When a sheet of rhombohedral PbBi2Po4 (R-3m) (number of layers: 2) is calculated with rVV10, the IP is 4.95 eV. When a (11-20) film of HfZrBiSb (approximately 10 Å thick, with Pb on the outermost Bi sites) is calculated with DFT-HSE06, the electron work function is 3.93 eV. We ran DFT (LDA) on orthorhombic K2PdS2(1 0 0) surface (Immm) (d_slab = 10.8 Å) (remark: doubtful: it includes the strain energy of another functional's geometry) and found that its E_surf is 0.96 J m-2. When tetragonal SrCaPb4Sn2Te8 (I4/mmm) is calculated with DFT-PBEsol, the average electron effective mass is 0.13 m_0. When trigonal Ru3Co2 (P-3m1) is calculated with DFT-PBEsol, the total magnetic moment per atom is 0.40 μB per atom. When cubic ScNiSn(1 1 0) surface (F-43m) (d_slab = 6.5 Å) is calculated with DFT-r2SCAN, the electron work function is 3.85 eV. We ran DFT-PBEsol on monoclinic Hf4TiVN4 (Cm) and found that its average volume per atom is 12.5 Å³ per atom. When monoclinic KAlTe2 (C2/c) is calculated with MS2 (remark: doubtful: it includes the strain energy of another functional's geometry), the formation energy is -0.84 eV atom⁻¹. We ran DFT-r2SCAN on Zr_Ta (site 3 of 3) in tetragonal Ta5W4Mo (P4/mmm) (substitution level 1/20) and found that its a is 3.229 Å, its c is 16.15 Å, its mean dopant–neighbour distance over the 8 closest atoms is 2.827 Å and its relative change in volume per atom is 0.483 %. When monoclinic ZrW13B14 (C2) is calculated with vdW-DF, the density of states N(E) averaged over approximately E_F ± 0.4 eV is 0.373 states/eV per atom. We ran PET-OMat-S (machine-learned potential) on tetragonal VRh2Ga(1 1 0) surface (P4/mmm) (d_slab = 5.9 Å) and found that its E_surf is 1.92 J m-2. We ran r2SCAN+SOC on monoclinic Hf2RuAu6(0 0 1) surface (C2/m) (d_slab = 6.2 Å) and found that its electron work function is 4.79 eV. When orthorhombic Y3ScSb3Te (Amm2) is calculated with SG4 (remark: doubtful: it includes the strain energy of another functional's geometry), the formation energy is -1.19 eV atom⁻¹. When orthorhombic UTcC2(0 0 1) surface (Pnma) (d_slab = 11.0 Å) is calculated with DFT-PBEsol, the electron work function is 4.69 eV. We ran DFT-PBEsol on monoclinic V9Ir(1 0 0) surface (C2/m) (d_slab = 6.0 Å) and found that its density of states N(E) averaged over approximately E_F ± 0.2 eV is 1.500 states/eV per atom, its spin polarisation of the electronic states near the Fermi level is 6.91 % and its maximum local spin moment is 0.560 Bohr magnetons. When Ag2MnSnS4 (I-42m) is calculated with DFT-PBEsol (remark: doubtful: the moment doesn't fit the electron count, so bands are partly filled on this k-mesh), the density of states N(E) averaged over approximately E_F ± 0.4 eV is 0.152 states/eV per atom, the spin polarisation of the electronic states near the Fermi level is 47.38 % and the maximum local spin moment is 4.035 Bohr magnetons. We ran DFT-r2SCAN on trigonal Li2MgNi3H9 (P-3m1) and found that its average volume per atom is 6.8 Å³ per atom. When CaPtZn2 (R3m) is calculated with PET-OMat-S (machine-learned potential) (remark: without LO-TO splitting), the highest phonon wavenumber at q = 0 (without LO–TO splitting) is 202 1/cm. We ran DFT-HSE06 on Sn_As in tetragonal VPd5As (P4/mmm) (substitution level 1/4) (remark: doubtful: it includes the strain energy of another functional's geometry) and found that its energy of substitution is 0.23 eV. We ran DFT-HSE06 on P_Po in trigonal Pb2Bi2S3Po2 (P-3m1) (substitution level 1/8) (remark: doubtful: it includes the strain energy of another functional's geometry) and found that its energy of substitution is 1.56 eV. When a sheet of W2S3Te (C2/m) (2 layers) is calculated with DFT (LDA), the energy of cleavage is 0.32 J m-2. When neutral V_Nb in tetragonal Nb2In (I4/mmm) (supercell size: 27 atoms) is calculated with DFT-r2SCAN (remark: doubtful: the result may have an error that comes from the set-up or the analysis), the mean outward NN displacement Δr around the defect is -0.017 Å. We ran HSE12s on rhombohedral Ti2VMoC4(11-20) surface (R3m) (d_slab = 7.5 Å) and found that its electron work function is 4.02 eV. We ran revTPSS on cubic ZnN2O6 (Pa-3) and found that its calculated largest energy gap near the Fermi level is 3.695 eV and its calculated ε(lowest unoccupied) − ε(highest occupied) is 3.695 eV.